Calculated properties

r2SCAN on HSE06 geometries predicts that a V_Si center in hafnon (HfSiO4) (charge +2, spin 2, about Cs symmetry, nucleus: O with 1 Si at 1.86 Å and 2 Hf at 2.28 to 2.30 Å, 4.56 Å from the atom with the most spin, mean of 2 alike) (remark: a lower, rearranged state exists; the state is in doubt) has a ¹⁷O NQCC of -11.6 MHz and an atomic spin population (Voronoi partitioning) of 0.777 electrons.

LDA gives polar orthorhombic (Pca21) HfO2 with Y on 12.5% of the cation sites and compensating vacancies on 3.12% of the O sites ((111) film at -2% biaxial strain, one quasi-random Hf28Y4O62 cell, single domain, axis 1 the long one and 3 along the polarization as counted from fluorite) (remark: not checked against measurements) a 33 component of the piezoelectric stress tensor e of -1.19 C m⁻², a 31 component of the piezoelectric stress tensor e of -0.16 C m⁻², a 32 component of the piezoelectric stress tensor e of -1.02 C m⁻², a 15 component of the piezoelectric stress tensor e of 0.20 C m⁻² and a 24 component of the piezoelectric stress tensor e of 0.75 C m⁻².

PW6B95-D3(BJ)//ωB97X-D3(BJ) gives the gas-phase reaction of the iridium amidinate complex Ir(Me-amd)(CO)2 with OH to form Ir(CH3NC(CH2)NCH3)(CO)2 and H2O (Me-amd: N,N'-dimethylacetamidinate) (remark: the same calculation in ωB97M-V missed its lab check on transition metals' reaction enthalpies) a ΔH of reaction at 298 K of -92.6 kJ/mol.

r2SCAN+rVV10 predicts that polar orthorhombic (Pca21) HfO2 with Nd on 6.25% of the cation sites and compensating vacancies on 1.56% of the O sites ((111) film at -2% biaxial strain, one quasi-random Hf30Nd2O63 cell, uniform polarization reversal with the polar and spacer layers swapping roles) (remark: not checked against measurements) has a polarisation switching barrier of 64.8 meV per formula unit, an energy of the switched state relative to the initial state, with the dopant sites unchanged of 25.6 meV per formula unit, a spontaneous polarization P_s (half the switched charge along c) of 52.0 μC/cm² and a spontaneous polarization along the film normal of 31.1 μC/cm².

DD-PBE0 on HSE06 geometries predicts that a Si_i center in 4H-SiC (4H polytype, charge +1, spin 1/2, about C1 symmetry, nucleus: C with 4 Si at 1.87 to 1.90 Å, 6.64 Å from the atom with the most spin) (remark: this charge is never the stable one; probably depends on the cell's size; sensitive to the k-mesh) has an atomic spin population (Voronoi partitioning) of 0.013 electrons.

HSE06 gives the (Y_Ti + Y_Ti) complex in anatase TiO2 (I41/amd) (charge -1, spin 1/2, about C1 symmetry, nucleus: O with 2 Ti at 2.05 to 2.25 Å and 1 Y at 2.37 Å, with the most spin) a p-projected spin magnetization within the atom's PAW sphere of 0.713 electrons.

RPBE on r2SCAN geometries gives the recoil ejection of OH from the surface of fluorinated monoclinic HfO2(001), with 7.6 bridging F per nm², then modified (added HF: 0.9 per nm²) (kick along the outward normal to the group OH as a whole, which has 2 O-Hf bonds to the surface and whose O lies 0.96 Å below the highest atom, 1.06 nm² cell at 0 K) (remark: not checked against measurements) an energy to remove a neutral OH fragment to infinity without any relaxation of 5.71 eV.

LAK on r2SCAN geometries gives an O atom (bonded to 1 In and 3 Ga at 1.82 to 2.34 Å) in In-Ga-Zn oxide (amorphous, 1:4:1 metal atomic ratio) (defect-free, quenched sample 3) (remark: such values missed their lab check; a learned potential made the glass) a ¹⁷O QCC (C_Q) of -3.50 MHz.

TASK on r2SCAN geometries gives InGaZnO4 (R3m) with [Nb_Ga] = 4.9×10²⁰ cm⁻³ (4% of all Ga sites) (crystal with Ga and Zn in separate layers, periodic array of neutral dopants, at the undoped r2SCAN lattice, site symmetry m, no spin-orbit coupling) (remark: not checked against measurements; the Fermi level is uncertain) a Fermi energy measured from the bottom of the conduction band of 1.034 eV.

ωB97M-V/SMD//B3LYP-D4 gives the intermediate in the aqueous cleavage of the Si-O bond of Si(CH3)2(OH)-OSiH3 (a cluster model of a low-k organosilicate) by F⁻ with NH4⁺ (3 further explicit waters, etchant at 1 mol/L, its parts already together, associative path; at this point: adduct) a Si–O(leaving group) Wiberg bond index of 0.51, a net atomic charge of the silicon centre from intrinsic atomic orbitals of 1.68 e, a partial charge on the leaving oxygen from intrinsic atomic orbital analysis of -1.02 e and a Wiberg bond index of the newly formed Si–F bond of 0.35.

r2SCAN-D4//rev-vdW-DF2 predicts that solid Os(cod)(C7H5F3) (C7H5F3 has SMILES FC(F)(F)c1ccccc1) (molecular crystal, space group P212121, 4 formula units per primitive cell, hypothetical packing copied from the Ru analogue) (remark: the same calculation in rev-vdW-DF2 missed its lab check on differences between like compounds) has an electronic sublimation energy (no vibrational corrections) of 101.4 kJ/mol, a subl. enthalpy (298 K, ΔE_static − 2RT approximation) of 96.4 kJ/mol and a D4 London dispersion contribution to the sublimation energy (no vibrations) of 65.6 kJ/mol.

r²SCAN predicts that WC (P-6m2) (WC-type structure, in biaxial tension in (10-10), equal strains in the plane, free along its normal) has a smallest elastic wave modulus when biaxially strained by 8% of 156.4 GPa and a smallest elastic wave modulus when biaxially strained by 10% of 70.9 GPa.

r2SCAN ΔSCF on HSE06 geometries predicts that an O atom (bonded to 2 Si at 1.64 Å with an angle of 149°; 1.6 Å from the defect's centre; at the Si/SiO2 interface at the channel's lower face) at a Si dangling bond (backed by two Si and one O) (charge 0; spin moment 1 μB; 0.5 Å into the Si from the Si/SiO2 interface at the channel's lower face) in a stack of Hf0.5Zr0.5O2/SiO2/Si(001) (remark: atoms' shifts narrowly missed their lab check; one small model of the interface; the mean of any spin-split line) has an O 1s XPS chemical shift from the mean line inside the amorphous SiO2 on the top face of the channel in the defect-free stack of -1.27 eV.

BEEF-vdW on rescaled rev-vdW-DF2 geometries predicts that Zr in place of one Co atom 3.8 Å below the Co/Si-terminated CoSi2(110) surface (Zr relaxes off the site) (remark: the same calculation in rev-vdW-DF2 missed its lab check on pure metals) has a substitution energy of Zr for Co relative to solid Zr and ferromagnetic bulk Co of 1.97 eV.

rev-vdW-DF2 predicts that CH2CCH2* → CH2CCH* + H* on Co(0001) (remark: this method missed its lab check; the saddle is mainly another motion than the bond's breaking) has a TS energy vs. gas-phase reactant of -1.56 eV.

r2SCAN+rVV10 on rescaled rev-vdW-DF2 geometries predicts that Ru(10-11) with one Ru atom 4.4 Å below the surface replaced by Mn (remark: the same calculation in rev-vdW-DF2 missed its lab check on pure metals) has an E_sub (vs. free Mn atom and solid Ru) of -3.41 eV.

r2SCAN-D4//ωB97X-D3(BJ) gives the reactant-side complex (gas-phase protolysis, Mo(OH)3Cl2 + H2O → Mo(OH)4Cl + HCl) (doublet) (remark: not checked against measurements) a relative enthalpy ΔH at 298 K (isolated reactants taken as zero) of -55.2 kJ/mol.

HSE06 on r2SCAN geometries gives a Ga atom (bonded to 4 O; 2.52 Å from the defect) at interstitial H (charge -1; as a hydroxyl; nearest metals Zn at 2.5 Å, Ga at 2.5 Å, Ga at 2.6 Å, Zn at 2.9 Å and Ga at 3.1 Å) in In-Ga-Zn oxide (amorphous, 1:2:1 metal atomic ratio) (remark: such values missed their lab check; a learned potential made the glass; it may ionize in a larger cell; metals trap two of the electrons, and in HSE06 such forms are almost never as stable as charge +1; includes a lasting rearrangement of the glass) a ⁷¹Ga quadrupolar coupling constant C_Q of 9.4 MHz.

r²SCAN predicts that a Zn atom (bonded to 4 O; 3.14 Å from the defect) at an O vacancy (charge 0; the missing O was bonded to 2 In and 1 Ga; nearest metals Ga at 1.4 Å, In at 2.0 Å, In at 2.0 Å, Ga at 3.1 Å and Zn at 3.1 Å) in low-density non-crystalline InGaZnO4 (mass density 4.75 g/cm³) (remark: such values missed their lab check; a learned potential made the glass) has a nuclear quadrupole coupling constant C_Q of ⁶⁷Zn of 26.4 MHz and a quadrupolar asymmetry parameter η_Q of 0.47.

r²SCAN predicts that the V_N + 2H defect close to the interface of Si3N4 on the polar faces of Al0.25Ga0.75N (1.4 Å into the Al0.25Ga0.75N from interface 1, the metal face, (0001), of Al0.25Ga0.75N against Si3N4) (remark: one site in one model; its depth differs with its charge; not checked against measurements) has a binding energy (positive if bound) relative to 2 separate atoms of interstitial H 5.8 Å into the Al0.25Ga0.75N (Fermi level at the CBM of Al0.25Ga0.75N) of 1.98 eV.

optB88-vdW//rev-vdW-DF2 predicts that I* on Cl-precovered, Co/Si-terminated CoSi(100) (8.5 Cl/nm²) (1.17 nm² cell) (remark: the same calculation in rev-vdW-DF2 missed its lab check on clean surfaces; the surface itself rearranges; the layer rearranges into a higher form than its reference, and a lower one may exist) has a ΔE_ads (negative for stable adsorption) of -0.94 eV and a change in adsorption energy relative to the clean surface (positive = weaker binding) of 1.74 eV.

rev-vdW-DF2 gives an ordered monolayer of the sulfonic acid C12H26O3S (R-SO3H → RSO3* + H*, R = dodecyl, H* on a surface anion) on bare GaN(10-10) (3.04 molecules per nm², 1 per cell) (remark: this kind of calculation missed its lab check) a monolayer thickness (top atom of the uncoated surface to top atom of the molecules, excluding H) of 11.7 angstrom.

r²SCAN predicts that Ru replacing Sc at the Σ = 11 (113)[1-10] symmetrical tilt grain boundary in Cu3Au-type Al3Sc (0.9 solute atoms per nm²) (remark: not checked against measurements) has a lowest segregation energy relative to the same kind of site in bulk Al3Sc (negative if bound) of -1.17 eV.

RPBE//rev-vdW-DF2 predicts that the reaction CH3C(O)2CHC(C)O* → CH3C(O)2CHCO* + C* on Ir(100) has a reaction barrier measured from the adsorbed reactant of 1.02 eV.